- beta-Si3N4, Os-on-Si substitution (Os_Si), total spin moment of 1 μB in the -1 charge state and 0 μB in the -2 charge state, with a metastable structure in the -1 charge state: DFT (r2SCAN) (remark: one charge is never the lowest (negative U); the spin is unsure; from an extrapolated curve; such barriers missed their lab check, and real ones can be far lower) classical hole capture barrier at charge -2 from the configuration coordinate diagram 0.34 eV
- Σ3 (112)[1-10] symmetric tilt grain boundary in fluorite CoSi2: DFT (PBEsol) (remark: not checked against measurements; may include another fault beside the boundary; a lower structure may exist) work of separation (W_sep) 3.69 J m-2
- reaction Ta(CH3O)* → Ta* + CH3O* on N-terminated ε-TaN(10-11): harmonic transition-state theory on optB88-vdW//rev-vdW-DF2 (remark: the same calculation in rev-vdW-DF2 missed its lab check on barriers) log10 k_f(200 °C) in s⁻¹ -0.8, log10 k_f(300 °C) in s⁻¹ 1.4, log10 k_f(400 °C) in s⁻¹ 3.0, log10(k_rev/s⁻¹) at 300 °C, per site at unit coverages 6.9
- P-substituted 3C-SiC (F-43m, 0.926% of the C sublattice, dopant concentration 4.5×10²⁰ cm⁻³), periodic dopants in the neutral charge state, lattice vectors of the r2SCAN-relaxed undoped host, spin-orbit effects omitted: LAK on r2SCAN geometries (remark: not checked against measurements) penetration of the Fermi level into the conduction band of the impurity-free host with as many electrons in a uniform positive background 0.296 eV
- amorphous oxide with a metal composition of In:Ga:Zn = 5:1:3, O atom (neighbours Ga at 1.83 Å (which has 4 O), Zn at 1.92 Å (4 O), In at 2.12 Å (5 O)), pristine, quenched model 2, 1 eV broadening, energies calibrated against the measured ZnO peak: r2SCAN with half a core hole (remark: such values missed their lab check; a learned potential made the glass) oxygen K-edge XAS onset (0.25 Mb cross-section threshold) 531.82 eV, centre of gravity of the oxygen K-edge X-ray absorption spectrum over 528–548 eV 539.07 eV, photon energy of the 1st of 3 absorption maxima at the oxygen K edge 536.3 eV, O K-edge absorption peak energy (2nd of 3 peaks) 538.7 eV, oxygen K-edge NEXAFS peak position (3rd peak out of 3) 545.2 eV
- perovskite SrTiO3 with 1 Ba for Sr in 4 formula units, (111) film at -2% biaxial strain, space group Pm, pseudocubic axes a ≤ b ≤ c, single domain at 0 K and fixed strain: DFT (LDA) (remark: the same calculation in r2SCAN+rVV10 missed its lab check; functionals disagree on how polar it is; for one orientation of the dopants; the cell is polar, so this may be a frozen ferroelectric's response; omits the quantum motion that keeps real SrTiO3 non-polar) mean static relative permittivity 285, out-of-plane ε(0) 400, static dielectric tensor component ε_aa 295, static κ along the b axis 280, static relative permittivity along the c axis 280
- reaction Ni(PF3)4(g) + 1/2 Si2Cl6(g) + 3/2 H2(g) → NiSi(s) + 4 PF3(g) + 3 HCl(g): ωB97M(2) with measured sublimation enthalpies and rev-vdW-DF2's formation energy of the solid (remark: the same calculation in ωB97M-V missed its lab check) heat of reaction at 298 K (ΔH) 4.82 eV
- Ga-substituted Al0.75Sc0.25N in the layered hexagonal phase, kept flat, with Ga at 25% cation-site occupancy, no applied stress, one SQS realization with cell contents Al24Sc12Ga12N48: r2SCAN+rVV10 ECN of Al 4.4, average length of bonds to Al 1.966 Å, ECN of Ga 4.4, average length of bonds to Ga 2.001 Å, ECN of Sc 4.8, average length of bonds to Sc 2.110 Å